Calculated properties

At the DFT (LDA) level, CaHgO2 (R-3m) shows a V/N of 16.2 A^3/atom. At the PET-OMat-S (machine-learned potential) level, Ba2AgSn2 (C2/m) shows a V/N of 34.7 A^3/atom. According to r2SCAN+rVV10, ScMnPb (P4/nmm) has a V/N of 21.6 A^3/atom. According to DFT-PBEsol, Cu2HgSnSeS3 (Cm) has a V/N of 21.7 A^3/atom.